Formula	Symmetry	Case	Theory	Remark	Result
Pd3Au3Sn2	Pmm2	external pressure of 12 GPa	PBE	-	density of states N(E) averaged over approximately EF ± 0.2 eV 0.367 states/eV per atom
ordered Ga0.75Al0.25N	Cm	in the In3AlN4 lattice	PBEsol	-	electron effective mass 0.08 mₑ
ZrSi3O8	P2/m	-	r2SCAN+D3(BJ)-ATM	-	theoretical Eg^dir 1.751 eV
AuBi3	P4/mmm	-	PBEsol	-	density 11.37 g/cm³; mean NN distance 2.861 Å; lattice parameter along the a axis 3.166 Å; unit cell dimension c 12.01 Å; shortest Au nearest-neighbor distance 2.760 Å
Pd5Al3	Pbam	-3% equibiaxial strain in (010)	MEAM (force field)	-	mean atomic volume 13.1 Å³/atom
NiAl3	Imm2	in the TiAl3 lattice	PBEsol	-	density of states N(E) averaged over approximately EF ± 0.2 eV 0.539 states/eV per atom; mean magnitude of the group velocity on the Fermi surface 6.774 10⁵ m/s
Mo4N3	I4/mmm	external pressure of 4 GPa	r²SCAN	-	mean atomic volume 10.9 Å³/atom
tetragonal BaO2	I4/mmm	-0.8% equibiaxial strain in (100)	PBE0@PBE	-	theoretical Eg^dir 4.618 eV
SrZn2Ga2	P4/nmm	-	PBE	-	ΔEf -0.35 eV atom⁻¹
ZrCl4	P2/c	under uniaxial strain of -3% in the [100] direction, other dimensions fixed	HSE06@PBE	-	theoretical Eg 5.12 eV
Rb2PbO3	Cmcm	-	PBEsol	doubtful	harmonic average of the effective mass of holes over crystal directions 2.269 mₑ
HfZr2N3	P2_1/m	-	PBE+rVV10L	-	density of states N(E) averaged over approximately EF ± 0.4 eV 0.311 states/eV per atom
TaNb2SbO10	Pm	-	r²SCAN	-	electron effective mass 0.69 mₑ
In3Ga2AlAs6	P-4m2	+1.2% axial strain in the [100] direction	PBEsol	-	mean atomic volume 25.5 Å³/atom
SrMgTe2	P4/mmm	-	MACE-MPA-0 (machine-learned potential)	-	second-order elastic constant C44 18.49 GPa; νH 0.241; longitudinal sound speed in the polycrystalline material 3.859 km/s; transverse sound velocity vt of the polycrystalline aggregate 2.255 km/s; Debye temperature ΘD from the average sound velocity 232.0 K
ordered In0.2Al0.8As0.8Sb0.2	Imm2	under uniaxial strain of +2.4% in the [100] direction, other dimensions fixed	TPSS	-	theoretical Eg^dir 0.959 eV